At the MACE-MPA-0 (machine-learned potential) level, KLiBi2O6 (R3, #146) shows a frequency of the lowest Γ-point optical mode (negative values denote imaginary frequencies) of 87.45 cm⁻¹.